First-principles data

gaseous HfBr2 by PBE0-D3(BJ) → dipole moment of the molecule, μ 0.01 D, HOMO eigenvalue -6.15 eV, calculated energy difference between the LUMO and the HOMO 3.50 eV, vibrational zero-point energy 3.0 kJ mol⁻¹, S°(298 K) 322 J/(mol K), harmonic ν̃ of the most intense IR band 273 cm-1
gas-phase dissociative electron attachment e⁻ + AlMe2(OtBu) → AlMe2⁻ + OtBu by PBE0-D3(BJ)//ωB97X-D3(BJ) (remark: not checked against measurements) → reaction threshold energy from thermochemistry at 0 K 4.04 eV
Ge (Fd-3m) with As on 1.85% of the Ge sites (8.1×10²⁰ cm⁻³), periodic array of neutral dopants, at the undoped r2SCAN lattice, no spin-orbit coupling, conduction band edge taken at L by r2SCAN meta-GGA (remark: the same calculation in HSE06 missed its lab check) → Burstein–Moss shift ΔE_BM (undoped host, rigid bands, same electron concentration) 0.525 eV, electron optical mass (pristine host, rigid-band model, same carrier concentration) 0.176 mₑ, unscreened plasma energy of the undoped host in the rigid-band approximation at the same electron concentration 2.52 eV
clean GaP(001)-2×4 with mixed dimers, reaction In(CH3)3(g) → In(CH3)2* + CH3* (dissociative adsorption; In(CH3)2 goes to the P atom and CH3 to the Ga atom) at the two atoms of one dimer (bare Ga and bare P), 2.36 nm² cell by ωB97M-V//r2SCAN+rVV10 (remark: not checked against measurements) → overall reaction energy, from the separated reactants to the product -1.60 eV
oxygen vacancy in amorphous gallium–zinc oxide (Ga:Zn atomic ratio 1:5), sample #4, 150 atoms by HISS + transition-state theory with r2SCAN prefactors (remark: a learned potential made the glass; not checked against measurements; the highest saddle's energy is only estimated) → log10 of the defect diffusion coefficient in cm²/s at 100 °C, with the Fermi level at the CBM and trapping at charge 0 -34.4, log10 of the defect diffusion coefficient in cm²/s at 200 °C, with the Fermi level at the CBM and trapping at charge 0 -27.1, log10 of the defect diffusion coefficient in cm²/s at 300 °C, with the Fermi level at the CBM and trapping at charge 0 -22.4, log10 of the defect diffusion coefficient in cm²/s at 400 °C, with the Fermi level at the CBM and trapping at charge 0 -19.1
bixbyite In2O3 (Ia-3), Ge on In's site, on the 8a site with 6 O neighbours at a mean 2.18 Å by r2SCAN meta-GGA → nearest-neighbour Ge–O distance, charge state +1 1.96 Å, off-center displacement of Ge (charge state +1) 0.00 Å
GaN, calcium-hydrogen pair (Ca_Ga–H_i), charge 0, Cs symmetry, local vibrational mode: the 2nd highest of 4, a bend or wag of H across its bond to N by PBEsol at r2SCAN's lattice → ω_harm 1042 cm-1
anatase TiO2:Hf (1 Hf_Ti per 8 f.u.), (001) film at +2% biaxial strain, space group P2, the ideal anatase cell's axes a ≤ b by DFT-LDA (remark: not checked against measurements; the cell is polar, so this may be a frozen ferroelectric's response; includes local shifts around the defects) → ionic polarization P_ion (nominal charges) 1.9 μC/cm2